## Bi2Sb2SeTe5 in C2/m, nanosheet, 1-layer
r2SCAN+rVV10 results
valence band maximum below the vacuum level: 5.32 eV

## AlGaP2 in P-4m2, Ge substituting for Ga (Ge_Ga), site fraction 1/8
PBE results
lattice parameter along the a axis: 3.894 Å
unit-cell parameter c: 5.523 Å
average distance from the impurity site to the 4 nearest atoms: 2.428 Å
change in average atomic volume: 0.334 %